DFT results

amorphous phase of In-Ga-Zn-O with 3:1:1 cation stoichiometry, O atom (bonded to 3 In and 1 Ga; 3.08 Å from the defect) at an O vacancy (charge 0; the missing O was bonded to 3 In and 1 Zn; nearest metals In at 2.0 Å, In at 2.1 Å, Zn at 2.5 Å, In at 2.7 Å and Zn at 2.9 Å) / r²SCAN (remark: not checked against measurements; a learned potential made the glass; it may ionize in a larger cell; with the core hole its sign may differ) / initial-state O 1s binding-energy shift (relative to its element's mean in the defect-free film) 0.30 eV / initial-state O 1s binding-energy shift (relative to the same atom without the defect) -0.02 eV
amorphous In-Ga-Zn oxide (In:Ga:Zn = 4:1:1), O atom (bonded to 3 In; 3.65 Å from the defect) at an O vacancy (charge +2; the missing O was bonded to 4 In; nearest metals In at 2.0 Å, In at 2.6 Å, In at 2.6 Å, In at 2.7 Å and In at 3.6 Å) / r²SCAN (remark: not checked against measurements; a learned potential made the glass; includes a lasting rearrangement of the glass; without the cell's charged background, about 0.2 eV higher per unit of positive charge; with the core hole its sign may differ) / initial-state O 1s binding-energy shift (relative to its element's mean in the defect-free film) -0.31 eV / initial-state O 1s binding-energy shift (relative to the same atom without the defect) -0.13 eV
amorphous In-Ga-O with In:Ga = 1:2, O atom (bonded to 3 Ga; to 1 In and 3 Ga without the defect; 3.42 Å from the defect) at an O vacancy (charge +2; the missing O was bonded to 3 In and 1 Ga; nearest metals Ga at 2.3 Å, In at 2.3 Å, In at 2.4 Å, In at 2.7 Å and Ga at 2.9 Å) / r²SCAN (remark: not checked against measurements; a learned potential made the glass; without the cell's charged background, about 0.2 eV higher per unit of positive charge; with the core hole its sign may differ) / initial-state O 1s binding-energy shift (relative to its element's mean in the defect-free film) 0.51 eV / initial-state O 1s binding-energy shift (relative to the same atom without the defect) -0.54 eV
amorphous phase of In-Ga-Zn-O with 1:4:1 cation stoichiometry, O atom (bonded to 3 Ga; 2.85 Å from the defect) at an O vacancy (charge +2; the missing O was bonded to 3 Ga; nearest metals Ga at 2.4 Å, Ga at 2.8 Å, Ga at 2.9 Å, Ga at 3.2 Å and Ga at 3.3 Å) / r²SCAN (remark: not checked against measurements; a learned potential made the glass; includes a lasting rearrangement of the glass; without the cell's charged background, about 0.2 eV higher per unit of positive charge; with the core hole its sign may differ) / initial-state O 1s binding-energy shift (relative to its element's mean in the defect-free film) 0.10 eV / initial-state O 1s binding-energy shift (relative to the same atom without the defect) 0.01 eV
amorphous In-Zn-O with In:Zn = 5:1, O atom (bonded to 4 In; 2.98 Å from the defect) at interstitial H (charge -1; as a hydroxyl; nearest metals In at 2.6 Å, In at 2.6 Å, In at 2.7 Å, Zn at 2.9 Å and In at 2.9 Å) / r²SCAN (remark: not checked against measurements; a learned potential made the glass; it may ionize in a larger cell; metals trap two of the electrons, and in HSE06 such forms are almost never as stable as charge +1; includes a lasting rearrangement of the glass; without the cell's charged background, about 0.2 eV higher per unit of positive charge; with the core hole its sign may differ) / initial-state O 1s binding-energy shift (relative to its element's mean in the defect-free film) 0.16 eV / initial-state O 1s binding-energy shift (relative to the same atom without the defect) 0.25 eV
amorphous phase of In-Ga-Zn-O with 2:3:1 cation stoichiometry, O atom (bonded to 1 In, 1 Ga and 1 Zn; 3.49 Å from the defect) at an O vacancy holding two H (charge 0; as two H on metals; the missing O was bonded to 1 In and 2 Ga; nearest metals Ga at 2.0 Å, In at 2.1 Å, Ga at 2.5 Å, In at 3.0 Å and Ga at 3.4 Å) / r²SCAN (remark: not checked against measurements; a learned potential made the glass; with the core hole its sign may differ) / initial-state O 1s binding-energy shift (relative to its element's mean in the defect-free film) -0.47 eV / initial-state O 1s binding-energy shift (relative to the same atom without the defect) -0.03 eV
amorphous Ga-Zn-O with Ga:Zn = 1:1, O atom (bonded to 2 Ga and 1 Zn; 1.53 Å from the defect) at interstitial H (charge +1; as a hydroxyl; nearest metals Zn at 2.3 Å, Ga at 2.3 Å, Zn at 2.4 Å, Ga at 2.6 Å and Ga at 2.6 Å) / r²SCAN (remark: not checked against measurements; a learned potential made the glass; without the cell's charged background, about 0.2 eV higher per unit of positive charge; with the core hole its sign may differ) / initial-state O 1s binding-energy shift (relative to its element's mean in the defect-free film) -0.04 eV / initial-state O 1s binding-energy shift (relative to the same atom without the defect) 0.42 eV
amorphous Ga-Zn-O with Ga:Zn = 1:2, O atom (bonded to 3 Ga; 2.64 Å from the defect) at an O vacancy holding one H (charge +1; as H on metal; the missing O was bonded to 1 Ga and 2 Zn; nearest metals Ga at 1.7 Å, Zn at 1.9 Å, Zn at 3.3 Å, Zn at 3.3 Å and Ga at 3.3 Å) / r²SCAN (remark: not checked against measurements; a learned potential made the glass; without the cell's charged background, about 0.2 eV higher per unit of positive charge; with the core hole its sign may differ) / initial-state O 1s binding-energy shift (relative to its element's mean in the defect-free film) 0.75 eV / initial-state O 1s binding-energy shift (relative to the same atom without the defect) 0.08 eV
amorphous phase of In-Ga-Zn-O with 1:2:1 cation stoichiometry, O atom (bonded to 1 In, 1 Ga and 1 Zn; 3.44 Å from the defect) at an O vacancy with one H 3.5 Å away (charge -1; as H on metal; the missing O was bonded to 1 In and 2 Ga; the metals nearest to the vacant site are In at 1.5 Å, Ga at 1.7 Å, In at 2.6 Å, Ga at 2.9 Å and Ga at 3.2 Å) / r²SCAN (remark: not checked against measurements; a learned potential made the glass; metals trap two of the electrons, and in HSE06 such forms are almost never as stable as charge +1; without the cell's charged background, about 0.2 eV higher per unit of positive charge; with the core hole its sign may differ) / initial-state O 1s binding-energy shift (relative to its element's mean in the defect-free film) -0.73 eV / initial-state O 1s binding-energy shift (relative to the same atom without the defect) -0.53 eV
amorphous In-Ga-Zn oxide (In:Ga:Zn = 5:1:6), O atom (bonded to 1 In, 1 Ga and 2 Zn; 3.53 Å from the defect) at an O vacancy (charge +2; the missing O was bonded to 2 In and 2 Zn; nearest metals Zn at 2.2 Å, In at 2.2 Å, Zn at 2.6 Å, In at 2.6 Å and Ga at 3.3 Å) / r²SCAN (remark: not checked against measurements; a learned potential made the glass; without the cell's charged background, about 0.2 eV higher per unit of positive charge; with the core hole its sign may differ) / initial-state O 1s binding-energy shift (relative to its element's mean in the defect-free film) 0.58 eV / initial-state O 1s binding-energy shift (relative to the same atom without the defect) 0.57 eV
am-InGaZnO₄, O atom (bonded to 2 Ga and 2 Zn; 2.76 Å from the defect) at interstitial H (charge +1; as a hydroxyl; nearest metals In at 2.5 Å, Zn at 2.5 Å, Zn at 2.5 Å, Ga at 2.8 Å and Zn at 3.1 Å) / r²SCAN (remark: not checked against measurements; a learned potential made the glass; without the cell's charged background, about 0.2 eV higher per unit of positive charge; with the core hole its sign may differ) / initial-state O 1s binding-energy shift (relative to its element's mean in the defect-free film) 0.67 eV / initial-state O 1s binding-energy shift (relative to the same atom without the defect) 0.06 eV
am-Ga₂O₃, O atom (bonded to 3 Ga; 3.96 Å from the defect) at interstitial H (charge +1; as a hydroxyl; nearest metals Ga at 2.4 Å, Ga at 2.4 Å, Ga at 2.5 Å, Ga at 2.5 Å and Ga at 2.6 Å) / r²SCAN (remark: not checked against measurements; a learned potential made the glass; without the cell's charged background, about 0.2 eV higher per unit of positive charge; with the core hole its sign may differ) / initial-state O 1s binding-energy shift (relative to its element's mean in the defect-free film) 0.21 eV / initial-state O 1s binding-energy shift (relative to the same atom without the defect) 0.16 eV
amorphous In-Zn-O with In:Zn = 2:1, O atom (bonded to 2 In and 1 Zn; 3.50 Å from the defect) at an O vacancy holding one H (charge -1; as H on metal; the missing O was bonded to 3 In; nearest metals In at 1.8 Å, In at 2.1 Å, In at 2.7 Å, In at 3.5 Å and In at 3.6 Å) / r²SCAN (remark: not checked against measurements; a learned potential made the glass; it may ionize in a larger cell; metals trap two of the electrons, and in HSE06 such forms are almost never as stable as charge +1; without the cell's charged background, about 0.2 eV higher per unit of positive charge; with the core hole its sign may differ) / initial-state O 1s binding-energy shift (relative to its element's mean in the defect-free film) -0.45 eV / initial-state O 1s binding-energy shift (relative to the same atom without the defect) 0.16 eV
amorphous In-Ga oxide (In:Ga = 3:1), O atom (bonded to 3 In and 1 Ga; 2.46 Å from the defect) at interstitial H (charge -1; as H on metal; nearest metals In at 1.7 Å, In at 2.0 Å, In at 3.0 Å, In at 3.3 Å and In at 3.4 Å) / r²SCAN (remark: not checked against measurements; a learned potential made the glass; usually not the lowest form at this charge; without the cell's charged background, about 0.2 eV higher per unit of positive charge; with the core hole its sign may differ) / initial-state O 1s binding-energy shift (relative to its element's mean in the defect-free film) -0.03 eV / initial-state O 1s binding-energy shift (relative to the same atom without the defect) -0.02 eV
am-In₂O₃, O atom (bonded to 4 In; 3.12 Å from the defect) at an O vacancy holding one H (charge +1; as H on metal; the missing O was bonded to 4 In; nearest metals In at 2.0 Å, In at 2.3 Å, In at 2.4 Å, In at 2.8 Å and In at 4.0 Å) / r²SCAN (remark: not checked against measurements; a learned potential made the glass; without the cell's charged background, about 0.2 eV higher per unit of positive charge; with the core hole its sign may differ) / initial-state O 1s binding-energy shift (relative to its element's mean in the defect-free film) 0.24 eV / initial-state O 1s binding-energy shift (relative to the same atom without the defect) 0.05 eV
amorphous In-Ga-O with In:Ga = 1:5, O atom (bonded to 3 Ga; 2.78 Å from the defect) at an O vacancy (charge +2; the missing O was bonded to 3 Ga; nearest metals Ga at 1.4 Å, Ga at 2.2 Å, Ga at 2.4 Å, Ga at 3.4 Å and Ga at 3.5 Å) / r²SCAN (remark: not checked against measurements; a learned potential made the glass; the structure isn't a minimum in HSE06; includes a lasting rearrangement of the glass; without the cell's charged background, about 0.2 eV higher per unit of positive charge; with the core hole its sign may differ) / initial-state O 1s binding-energy shift (relative to its element's mean in the defect-free film) 0.60 eV / initial-state O 1s binding-energy shift (relative to the same atom without the defect) -0.26 eV
amorphous phase of In-Ga-Zn-O with 2:1:2 cation stoichiometry, O atom (bonded to 2 In and 2 Zn; 3.32 Å from the defect) at interstitial H (charge +1; as a hydroxyl; nearest metals Zn at 2.5 Å, In at 2.7 Å, Zn at 2.7 Å, In at 2.8 Å and In at 3.5 Å) / r²SCAN (remark: not checked against measurements; a learned potential made the glass; includes a lasting rearrangement of the glass; without the cell's charged background, about 0.2 eV higher per unit of positive charge; with the core hole its sign may differ) / initial-state O 1s binding-energy shift (relative to its element's mean in the defect-free film) 0.30 eV / initial-state O 1s binding-energy shift (relative to the same atom without the defect) 0.06 eV
amorphous In-Ga oxide (In:Ga = 1:1), O atom (bonded to 3 In and 1 Ga; 3.43 Å from the defect) at interstitial H (charge +1; as a hydroxyl; nearest metals Ga at 2.5 Å, In at 2.7 Å, In at 2.7 Å, Ga at 2.8 Å and In at 3.1 Å) / r²SCAN (remark: not checked against measurements; a learned potential made the glass; without the cell's charged background, about 0.2 eV higher per unit of positive charge; with the core hole its sign may differ) / initial-state O 1s binding-energy shift (relative to its element's mean in the defect-free film) -0.20 eV / initial-state O 1s binding-energy shift (relative to the same atom without the defect) 0.00 eV
amorphous Ga-Zn-O with Ga:Zn = 5:1, O atom (bonded to 3 Ga; 2.65 Å from the defect) at an O vacancy with one H 2.9 Å away (charge -1; as H on metal; the missing O was bonded to 3 Ga; the metals nearest to the vacant site are Ga at 1.5 Å, Ga at 1.6 Å, Ga at 2.1 Å, Ga at 3.1 Å and Ga at 3.5 Å) / r²SCAN (remark: not checked against measurements; a learned potential made the glass; metals trap two of the electrons; without the cell's charged background, about 0.2 eV higher per unit of positive charge; with the core hole its sign may differ) / initial-state O 1s binding-energy shift (relative to its element's mean in the defect-free film) 0.36 eV / initial-state O 1s binding-energy shift (relative to the same atom without the defect) -0.58 eV
amorphous phase of In-Ga-Zn-O with 2:1:3 cation stoichiometry, O atom (bonded to 1 Ga and 2 Zn; 2.83 Å from the defect) at an O vacancy holding one H (charge -1; as H on metal; the missing O was bonded to 1 Ga and 3 Zn; nearest metals Ga at 1.8 Å, Zn at 1.9 Å, Zn at 2.5 Å, Zn at 2.9 Å and Zn at 3.3 Å) / r²SCAN (remark: not checked against measurements; a learned potential made the glass; it may ionize in a larger cell; metals trap two of the electrons, and in HSE06 such forms are almost never as stable as charge +1; without the cell's charged background, about 0.2 eV higher per unit of positive charge; with the core hole its sign may differ) / initial-state O 1s binding-energy shift (relative to its element's mean in the defect-free film) 0.11 eV / initial-state O 1s binding-energy shift (relative to the same atom without the defect) 0.27 eV
amorphous phase of In-Ga-Zn-O with 10:1:1 cation stoichiometry, O atom (bonded to 4 In; 3.51 Å from the defect) at an O vacancy with one H 2.3 Å away (charge -1; as H on metal; the missing O was bonded to 3 In; the metals nearest to the vacant site are In at 1.5 Å, In at 1.9 Å, In at 2.3 Å, In at 3.1 Å and In at 3.5 Å) / r²SCAN (remark: not checked against measurements; a learned potential made the glass; it may ionize in a larger cell; metals trap two of the electrons, and in HSE06 such forms are almost never as stable as charge +1; without the cell's charged background, about 0.2 eV higher per unit of positive charge; with the core hole its sign may differ) / initial-state O 1s binding-energy shift (relative to its element's mean in the defect-free film) 0.06 eV / initial-state O 1s binding-energy shift (relative to the same atom without the defect) 0.07 eV
amorphous phase of In-Ga-Zn-O with 2:1:1 cation stoichiometry, O atom (bonded to 2 In and 1 Zn; 3.92 Å from the defect) at an O vacancy with one H 2.9 Å away (charge -1; as H on metal; the missing O was bonded to 2 In, 1 Ga and 1 Zn; the metals nearest to the vacant site are Ga at 1.6 Å, In at 1.9 Å, Zn at 2.3 Å, In at 2.3 Å and Zn at 3.0 Å) / r²SCAN (remark: not checked against measurements; a learned potential made the glass; it may ionize in a larger cell; metals trap two of the electrons, and in HSE06 such forms are almost never as stable as charge +1; without the cell's charged background, about 0.2 eV higher per unit of positive charge; with the core hole its sign may differ) / initial-state O 1s binding-energy shift (relative to its element's mean in the defect-free film) -0.42 eV / initial-state O 1s binding-energy shift (relative to the same atom without the defect) -0.02 eV
amorphous phase of In-Ga-Zn-O with 3:2:1 cation stoichiometry, O atom (neighbours Ga at 1.87 Å (which has 5 O), In at 2.22 Å (6 O), In at 2.24 Å (5 O), In at 2.28 Å (5 O); 2.54 Å from the defect) at interstitial H (charge -1; as H on metal; nearest metals In at 1.8 Å, Ga at 2.4 Å, Ga at 2.9 Å, In at 2.9 Å and Zn at 3.0 Å) / r²SCAN (remark: not checked against measurements; a learned potential made the glass; usually not the lowest form at this charge; without the cell's charged background, about 0.2 eV higher per unit of positive charge; with the core hole its sign may differ) / initial-state O 1s binding-energy shift (relative to its element's mean in the defect-free film) 0.30 eV / initial-state O 1s binding-energy shift (relative to the same atom without the defect) -0.34 eV
amorphous Ga-Zn-O with Ga:Zn = 2:1, O atom (bonded to 2 Ga and 1 Zn; 2.93 Å from the defect) at interstitial H (charge -1; as H on metal; nearest metals Ga at 1.5 Å, Ga at 3.3 Å, Zn at 3.3 Å, Ga at 3.3 Å and Ga at 3.4 Å) / r²SCAN (remark: not checked against measurements; a learned potential made the glass; usually not the lowest form at this charge; includes a lasting rearrangement of the glass; without the cell's charged background, about 0.2 eV higher per unit of positive charge; with the core hole its sign may differ) / initial-state O 1s binding-energy shift (relative to its element's mean in the defect-free film) -0.15 eV / initial-state O 1s binding-energy shift (relative to the same atom without the defect) 0.30 eV